Simulation summary

With detailed balance with unit sticking on rev-vdW-DF2, we obtain for atomic Cl adsorbed on Si-terminated C54-TiSi2(111) (remark: this method missed its lab check on binding energies) a log₁₀ of the desorption rate coefficient in s⁻¹ at 200 °C of -20.5, a log₁₀ of the desorption rate coefficient in s⁻¹ at 300 °C of -14.5 and a log₁₀ of the desorption rate coefficient in s⁻¹ at 400 °C of -10.3.

Calculations on cyclo[CH$_{2}$CH$_{2}$CH$_{2}$CH$_{2}$CHCH](ads) on RuAl(100), Al-terminated with detailed balance with unit sticking on optB88-vdW//rev-vdW-DF2 (remark: the same calculation in rev-vdW-DF2 missed its lab check on binding energies) yield a log₁₀ of the desorption rate coefficient in s⁻¹ at 200 °C of 7.5, a log₁₀ of the desorption rate coefficient in s⁻¹ at 300 °C of 9.2 and a log₁₀ of the desorption rate coefficient in s⁻¹ at 400 °C of 10.4.

With detailed balance with unit sticking on r²SCAN+rVV10//rev-vdW-DF2, we obtain for CH$_{3}$CH(CH$_{3}$)OH adsorbed on the Mo(110) surface (remark: the same calculation in rev-vdW-DF2 missed its lab check on binding energies) a log₁₀ of the desorption rate coefficient in s⁻¹ at 200 °C of 4.8, a log₁₀ of the desorption rate coefficient in s⁻¹ at 300 °C of 6.8 and a log₁₀ of the desorption rate coefficient in s⁻¹ at 400 °C of 8.2.

With detailed balance with unit sticking on rev-vdW-DF2, we obtain for CH$_{3}$NCH$_{2}$ adsorbed on the Co(0001) surface (remark: this method missed its lab check on binding energies) a log₁₀ of the desorption rate coefficient in s⁻¹ at 200 °C of 2.2, a log₁₀ of the desorption rate coefficient in s⁻¹ at 300 °C of 4.9 and a log₁₀ of the desorption rate coefficient in s⁻¹ at 400 °C of 6.8.